Simulation summary

hybrid DFT (HSE06) run on Mo₂S₃Te (space group P3m1) finished: density of states within about 0.2 eV of the Fermi level = 0.199 states/eV per atom
optB88-vdW run on TaPt (space group Pmma) finished: density of states within about 0.2 eV of the Fermi level = 0.843 states/eV per atom, mean Fermi velocity = 3.870 10⁵ m/s
DFT (LDA) run on TaAgCu₂ (space group P4/mmm) finished: density of states within about 0.2 eV of the Fermi level = 0.623 states/eV per atom, mean Fermi velocity = 5.034 10⁵ m/s
hybrid DFT (HSE06) run on WRuIr₂ (space group I4/mmm) finished: density of states within about 0.2 eV of the Fermi level = 0.469 states/eV per atom, mean Fermi velocity = 5.412 10⁵ m/s
DFT-PBEsol run on NiAs-type NbS (space group P63/mmc), started as NiAs type finished: density of states within about 0.2 eV of the Fermi level = 0.654 states/eV per atom, mean Fermi velocity = 5.216 10⁵ m/s, Drude plasma energy (mean over directions) = 6.324 eV, Drude plasma energy (in the basal plane) = 6.406 eV, Drude plasma energy (along c) = 6.158 eV, resistivity times mean free path, ρλ (mean over directions) = 7.713 10⁻¹⁶ Ω m²
HISS run on Pd2Si (space group Immm) finished: density of states within about 0.2 eV of the Fermi level = 0.233 states/eV per atom, mean Fermi velocity = 11.43 10⁵ m/s
DFT (LDA) run on LiSe8 (space group C2/m) finished: density of states within about 0.2 eV of the Fermi level = 0.266 states/eV per atom
SOGGA run on TaW₂ (space group Fd-3m) finished: density of states within about 0.2 eV of the Fermi level = 0.892 states/eV per atom
optB86b-vdW run on SrSbAs (space group Cmcm) (remark: doubtful) finished: density of states within about 0.2 eV of the Fermi level = 0.290 states/eV per atom
r²SCAN+rVV10 run on Sn4Pb (space group I4/m) (remark: doubtful) finished: density of states within about 0.2 eV of the Fermi level = 0.461 states/eV per atom
hybrid DFT (HSE06) run on Hf2Ti2O (space group P4/mmm), on the lattice of Hf2Zr2O finished: density of states within about 0.2 eV of the Fermi level = 0.496 states/eV per atom
HSE12 run on SrRhGe₃ (space group I4mm), under 5 GPa pressure finished: density of states within about 0.2 eV of the Fermi level = 0.249 states/eV per atom
hybrid DFT (HSE06) run on PtZnIn₂ (space group P6₃/mmc) finished: density of states within about 0.2 eV of the Fermi level = 0.421 states/eV per atom
hybrid DFT (HSE06) run on Cu₄Ni (space group C2/m), in the unit cell of Cu₄Al finished: density of states within about 0.2 eV of the Fermi level = 0.310 states/eV per atom
MS-B86bl run on Be₂Nb (space group P6/mmm) finished: density of states within about 0.2 eV of the Fermi level = 0.365 states/eV per atom, mean Fermi velocity = 4.899 10⁵ m/s
DFT-PBEsol run on Au2NiGa (space group P4/mmm) finished: density of states within about 0.2 eV of the Fermi level = 0.478 states/eV per atom, mean Fermi velocity = 5.050 10⁵ m/s, shear modulus (Hill average) = 35.23 GPa, Young's modulus (Hill average) = 98.80 GPa, elastic constant C11 = 225.8 GPa, elastic constant C12 = 119.7 GPa
DFT (r2SCAN) run on RuRh₂Pd (space group P4/mmm) finished: density of states within about 0.2 eV of the Fermi level = 1.097 states/eV per atom, mean Fermi velocity = 4.623 10⁵ m/s, Drude plasma energy (mean over directions) = 7.472 eV, Drude plasma energy (in the basal plane) = 7.944 eV, Drude plasma energy (along c) = 6.424 eV, resistivity times mean free path, ρλ (mean over directions) = 4.955 10⁻¹⁶ Ω m²
hybrid DFT (HSE06) run on CaMgAu₂In₂ (space group P-3m1) finished: density of states within about 0.2 eV of the Fermi level = 0.323 states/eV per atom
hybrid DFT (HSE06) run on Lu₂CuAl₃ (space group P3m1) finished: density of states within about 0.2 eV of the Fermi level = 0.309 states/eV per atom
LDA (VWN) run on CdWN₂ (space group P6₃mc) finished: density of states within about 0.2 eV of the Fermi level = 0.159 states/eV per atom
LAK run on Y₂CuAu (space group Fm-3m) finished: density of states within about 0.2 eV of the Fermi level = 0.532 states/eV per atom, mean Fermi velocity = 5.127 10⁵ m/s
DFT (r2SCAN) run on Si₃CGe₂ (space group I-4m2), ε_[110] = -3.6%, uniaxial finished: density of states within about 0.2 eV of the Fermi level = 0.054 states/eV per atom, energy relative to the unstrained cell = 10.42 meV/atom, uniaxial stress, positive in tension = -5.228 GPa
hybrid DFT (HSE06) run on MgPd₂ (space group Fd-3m) (remark: doubtful) finished: density of states within about 0.2 eV of the Fermi level = 0.500 states/eV per atom
hybrid DFT (HSE06) run on AlSc₂Zr (space group P4/mmm), in the unit cell of MgSc₂Zr finished: density of states within about 0.2 eV of the Fermi level = 0.692 states/eV per atom, mean Fermi velocity = 3.166 10⁵ m/s